First-principles data

Within RPBE//rev-vdW-DF2, H2O* → OH* + H* on EtCp-precovered Ru(0001) (1.9 EtCp/nm²) (in-plane cell area 1.59 nm²) (remark: the clean surface's cell may differ in width) is found to have a ΔEa,app (covered − clean), with gas-phase reference states of 0.17 eV.
Within r2SCAN-D4//ωB97X-D3(BJ), the homogeneous gas-phase silylation step PtCl2(CO)2 + SiH2Cl2 → Pt(SiHCl2)Cl(CO)2 + HCl (remark: not checked against measurements) is found to have an enthalpy of reaction at 298 K of -19.1 kJ/mol.